Compound; System; Theory; Shortest bond length Cu-Cu [Å]; Longest bond length Cu-Cu [Å]; Bond length Cu-O (to the adsorbate) [Å]
adsorbate-free Cu(100); "surface Cu atom (bonded to 8 Cu, and to O of the adsorbate; 0.1 Å above the adsorbate-free surface's top heavy atom) beside intact adsorbed H2O, adsorbate coverage of 0.99 per nm²"; r2SCAN+rVV10; 2.53; 2.56; 2.18